* Ti(SeO3)2 [P21/c]: r2SCAN bulk modulus (K) 37.2 GPa